DFT results

Calculations on N solute at the Σ5(310)[001] STGB in fcc Ir (solute coverage of one atom per 0.94 nm²) with DFT-r2SCAN (remark: not checked against measurements) yield a free-surface segregation energy, ΔE$_{seg}$^FS, relative to interstitial solute in bulk Ir, for the lowest-energy site on either fracture surface (negative = segregation favored) of -3.35 eV.

Calculations on C segregant at the Ta-terminated Ir(111)/WC-type TaN(0001) coincidence interface (interfacial solute density of one atom per 1.02 nm², 16:13 surface cells in coincidence at 13.9°, TaN side strained by 2.7% and 2.7%) with DFT-r2SCAN (remark: not checked against measurements; an idealized interface, with no sites tried inside the TaN; the host has moments that may be an artifact; the conductor would break within itself first) yield a ΔE$_{FS}$ of an interstitial solute, bulk Ir site to TaN fracture surface (negative if bound) of -3.55 eV.